Simulation summary

| crystal | symmetry | functional | surface formation energy [J m-2] |
|---|---|---|---|
| Tc₄C (10-14) surface | R-3m, #166 | r²SCAN | 2.7 |